* ordered Ga0.75Al0.25N (R3m, No. 160), neutral V_Ga (site 2 of 3), supercell of 32 atoms: vdW-DF total magnetic moment per cell 3 μB, maximum spin magnetic moment on a single atom 0.755 μB